Formula  Case  Theory  Remark  Binding energy (positive if bound) relative to interstitial F 7.0 Å into the amorphous InGaZnO4 (Fermi level at mid-gap of amorphous InGaZnO4) [eV]
N_O accompanied by added F near the interface of an a-SiO<sub>2</sub> layer on a-InGaZnO<sub>4</sub> (model #2)  a-InGaZnO<sub>4</sub> side of interface 1, d = 6.4 Å  HSE06 hybrid DFT  one site in one model; includes a wider rearrangement of the stack; an unsure charge correction; not checked against measurements  0.43